| Crystal | Symmetry | Functional | Energy separation ΔE to the next valence band [eV] |
|---|---|---|---|
| monoclinic rubidium bismuth double molybdate | P21/c, No. 14 | r2SCAN | 0.00 |